Simulation summary

We ran TASK on the sulfur-vacancy–hydrogen complex near the interface of amorphous-HfO2-capped monolayer WS2 (1.5 Å into the monolayer WS2 from interface 1) (remark: one site in one model; shallow levels aren't counted; the passivant doesn't stay bonded at the defect; its depth differs with its charge) and found that its stable charge with the Fermi level at the VBM of monolayer WS2 is 1 e and its stable charge with the Fermi level at the CBM of monolayer WS2 is 0.00 e.